Within HSE06 hybrid DFT, S on O's site in monoclinic HfO2 (P21/c) (on the O site with 3 Hf neighbours at a mean 2.08 Å, net spin 0 μB at charge 0 and 1 μB at charge -1) (remark: the host also self-traps holes; such values missed their lab check) is found to have a full width at half maximum of the emission band at 0 K for hole capture at charge -1 of 0.50 eV.